RbTaP2O8 (C2/m), +1.5% uniaxial strain along [001] by r2SCAN -> volume per atom 16.0 Å³ per atom